DFT results

With r2SCAN+rVV10, we obtain for the (100) surface of LaVO4 (P4/nbm) (5.7 Å film) an electron affinity χ of 3.7 eV. With r2SCAN+rVV10, we obtain for a neutral Pt-on-Rh antisite defect (site 2 of 3) in MnRh<sub>6</sub>Pt (Pmmm) (32-atom cell, from the pure elements) (remark: doubtful: it includes the strain energy of another functional's geometry) a formation enthalpy of -0.2 eV.